First-principles data

3R-molybdenum diselenide (space group R3m), Br on the Se site (BrSe), site 3a at 0 0 0.42 by r2SCAN+rVV10 with HSE06 band edges → unpaired electrons (charge +1) 0.00, unpaired electrons (charge 0) 1